formula & case & theory & remark & ¹⁷O quadrupole coupling C_Q (eQV_zz/h) [MHz] \\
\hline
InGaZnO₄ quenched into the amorphous state at 270 K ps⁻¹ & O atom (bonded to 2 In and 1 Ga; 3.08 Å from the defect) at an O vacancy (charge +2; the missing O was bonded to 1 In, 1 Ga and 2 Zn; nearest metals In at 2.4 Å, Zn at 2.4 Å, Ga at 2.6 Å, Zn at 3.0 Å and Zn at 3.2 Å) & HSE06 on r²SCAN geometries & such values missed their lab check; a learned potential made the glass & 4.99 \\